First-principles data

| crystal | system | method | remark | ⁴⁷Ti isotropic hyperfine coupling constant [MHz] |
|---|---|---|---|---|
| monoclinic HfO2 | Ti incorporated on the Hf sublattice adjacent to S incorporated on the O sublattice, charge -1, spin 1/2, on the O site with 3 Hf at a mean 2.08 Å, about C1 symmetry, nucleus: Ti with 5 O at 1.91 to 2.20 Å and 1 S at 2.31 Å, part of the defect and with the most spin | PBEsol on HSE06 geometries | transition-metal guests' couplings missed their lab check; much of the isotropic part may be the PAW potential's error; the orbital term is left out, and may be large | 23.4 |